Calculated properties

When BaPdGa (space group P4/nmm) is calculated with HSE, the density of states N(E) averaged over approximately E_F ± 0.2 eV is 0.529 states/eV per atom. We ran mBJ on CsSnCO3F (space group No. 187) and found that its harmonic mean of the directional hole effective masses is 0.660 m_e. When MoCo3 (space group Pm-3m) is calculated with GGA-PBEsol (remark: without LO-TO splitting), the highest optical phonon frequency at Γ is 251 1/cm. When Hf3GeO8 (space group I-42m) is calculated with PET-OMAD-S (machine-learned potential), the mean atomic volume is 11 Å³/atom. We ran rigid-ion Morse (force field) on Sr5ZnO6 (space group No. 12) (remark: without LO-TO splitting) and found that its highest optical phonon frequency at Γ is 504 1/cm. When chromium tetraboride (space group No. 71) (biaxially strained by +1.6% in the (001) plane, cell otherwise fixed) is calculated with PET-OMAD-S (machine-learned potential), the lowest optical phonon frequency at Γ (imaginary shown as negative) is 407.6 1/cm. When Y2ZnNiB2N2 (space group No. 115) is calculated with MACE-MPA-0 (machine-learned potential), the formation energy per atom is -1.0 eV per atom. When HfSnTe4 (space group No. 12) is calculated with rVV10, the lowest optical phonon frequency at Γ (imaginary shown as negative) is 31.20 1/cm. When rock-salt zirconium carbide (biaxially strained by +3% in the (110) plane, cell otherwise fixed) is calculated with HSE (remark: without LO-TO splitting), the highest optical phonon frequency at Γ is 383 1/cm. As measured, unstrained ZrC (Fm-3m) has a zone-centre TO phonon of 13 THz (zone-centre optical mode, TO and LO not distinguished). We ran HSE on Ga2AlP2As (space group No. 119) (1 GPa) and found that its theoretical bandgap is 2.1 eV. We ran GGA-PBEsol on HgHfF6 (space group No. 148) (remark: doubtful) and found that its density is 5.533 g/cm3, its lattice constant a is 5.868 angstrom and its c-axis length is 14.89 angstrom. When BaAgZnIn (space group R3m) is calculated with optB88-vdW, the lowest optical phonon frequency at Γ (imaginary shown as negative) is 56.96 1/cm. When ScTiCo4Al2 (space group No. 123) is calculated with GGA-PBEsol, the formation energy per atom is -0.6 eV per atom. We ran r²SCAN on YAuIn (space group P-62m) and found that its density is 9.722 g/cm3, its avg. NN distance r_NN is 2.925 angstrom, its lattice constant a is 7.674 angstrom, its c-axis length is 4.026 angstrom and its Au-site bond distance averaged over the first neighbor shell is 2.969 angstrom. Measurements on YAuIn (P-62m) find a = 7.684, c = 3.909 Å (Fe2P type, sample contained a second phase, X-ray powder diffraction). When ordered Hf0.5Ti0.5S2 (space group No. 10) is calculated with rVV10, the largest normal-mode wavenumber at the simulation cell's Brillouin-zone center is 341.7 1/cm. We ran r²SCAN on Mg2ZnCdPt2O8 (space group No. 44) (-1% [010] uniaxial strain) and found that its mean atomic volume is 12 Å³/atom.